Calculated properties

GGA-PBEsol gives Ti7Ir (space group Pm-3) a formation energy per atom of -0.20 eV atom⁻¹.

MS-B86bl predicts that Cu5In (space group P-62m) has a formation energy per atom of 0.01 eV atom⁻¹.

r²SCAN gives Na7BiO6 (space group R3) a formation energy per atom of -1.43 eV atom⁻¹.

rev-vdW-DF2 gives TiNiCo4 (space group F-43m) (remark: doubtful: it includes the strain energy of another functional's geometry) a formation energy per atom of -0.12 eV atom⁻¹.

GGA-PBEsol gives Co3Si (space group Fm-3m) a formation energy per atom of -0.30 eV atom⁻¹.

LDA gives Cd2MgS2Te (space group Imm2) a formation energy per atom of -0.79 eV atom⁻¹.

vdW-DF predicts that LaAuAl5 (space group P4/mmm) has a formation energy per atom of -0.35 eV atom⁻¹.

r²SCAN gives Au2AlBSe4 (space group I-4) a formation energy per atom of -0.27 eV atom⁻¹.

HSE06 predicts that SnHf2SiO8 (space group Immm) has a formation energy per atom of -2.80 eV atom⁻¹.

GGA-PBEsol predicts that Mg2Pb5Se2Te5 (space group R3m) has a formation energy per atom of -0.38 eV atom⁻¹.

LDA gives MoAu (space group Pmmn) a formation energy per atom of 0.18 eV atom⁻¹.

HSE06 predicts that Ta4CuGa (space group I422) (remark: doubtful: it includes the strain energy of another functional's geometry) has a formation energy per atom of -0.14 eV atom⁻¹.

HSE06 gives Ca4ZnAl (space group P4/mmm) (remark: doubtful: it includes the strain energy of another functional's geometry) a formation energy per atom of -0.14 eV atom⁻¹.

GGA-PBEsol predicts that AlVGe (space group P4/nmm) has a formation energy per atom of -0.28 eV atom⁻¹.

optB88-vdW predicts that Zr2CN (space group P3m1) (remark: doubtful: it includes the strain energy of another functional's geometry) has a formation energy per atom of -1.58 eV atom⁻¹.

LDA gives BaRh2GeAs (space group I4mm) (remark: doubtful: it includes the strain energy of another functional's geometry) a formation energy per atom of -0.80 eV atom⁻¹.

HSE06 gives TiIrCuAl6 (space group P4mm) (remark: doubtful: it includes the strain energy of another functional's geometry) a formation energy per atom of -0.30 eV atom⁻¹.

r²SCAN+SOC predicts that Ba4BiTeSBr (space group I-4m2) has a formation energy per atom of -1.98 eV atom⁻¹.

r²SCAN gives Ca2Cu3Si (space group R-3m) a formation energy per atom of -0.21 eV atom⁻¹.

r²SCAN+SOC predicts that Mg4STe3 (space group Cm) has a formation energy per atom of -1.17 eV atom⁻¹.

HSE06 predicts that Al3B2P3N2 (space group R3m) (remark: doubtful: it includes the strain energy of another functional's geometry) has a formation energy per atom of -0.21 eV atom⁻¹.

SevenNet-l3i5 (machine-learned potential) gives IrAg2Cu3 (space group P2/m) a formation energy per atom of 0.21 eV atom⁻¹.

GGA-PBEsol predicts that BaRhSbO6 (space group P312) has a formation energy per atom of -1.56 eV atom⁻¹.

r²SCAN+D3(BJ)-ATM predicts that Zn4S2SeTe (space group P-4m2) has a formation energy per atom of -0.82 eV atom⁻¹.

r²SCAN gives Al2SiTe (space group I-42d) a formation energy per atom of -0.20 eV atom⁻¹.

rev-vdW-DF2 gives MoRuNi2 (space group I4/mmm) a formation energy per atom of -0.01 eV atom⁻¹.

r²SCAN gives Cd3AsBr3 (space group Pm) a formation energy per atom of -0.81 eV atom⁻¹.

GGA-PBEsol predicts that Ag2SnCl6 (space group R-3) has a formation energy per atom of -0.78 eV atom⁻¹.

GGA-PBEsol gives Rb3NbO4 (space group I4/mmm) a formation energy per atom of -1.63 eV atom⁻¹.

HSE06 gives MgScCu (space group Cmcm) (remark: doubtful: it includes the strain energy of another functional's geometry) a formation energy per atom of -0.16 eV atom⁻¹.

PET-OMat-S (machine-learned potential) predicts that Sc3IrGa2Al3 (space group P-62m) has a formation energy per atom of -0.78 eV atom⁻¹.

GGA-PBEsol gives MgZr3Pt2AuAl2 (space group Amm2) a formation energy per atom of -0.82 eV atom⁻¹.